Calculated properties

Calculations on EuMnSbF (Pmmn) with PET-OMat-S (machine-learned potential) (remark: doubtful: it relaxed to a cell whose proportions differ from the given one's by over 8%) yield a lowest optical phonon at the zone centre (negative if imaginary) of 55.39 cm⁻¹.

Calculations on cubic HfCo₂In (Fm3̄m, #225) with r2SCAN meta-GGA yield a lowest optical phonon at the zone centre (negative if imaginary) of 167.6 cm⁻¹.

With DFT (PBEsol), we obtain for cubic V₂MoCr (Fm3̄m, #225) (-0.75% uniaxial strain along [110]) a lowest optical phonon at the zone centre (negative if imaginary) of 243.6 cm⁻¹.

Calculations on BaO2 (Cmcm) with GAM (remark: doubtful: it relaxed to a cell whose proportions differ from the given one's by over 8%) yield a lowest optical phonon at the zone centre (negative if imaginary) of 92.95 cm⁻¹, a mean electronic relative permittivity of 3.007 and a long-wavelength refractive index (mean over directions) of 1.734. Experimentally, BaO2 (I4/mmm) has a refractive index of 1.85 (at 589 nm, greatest principal value).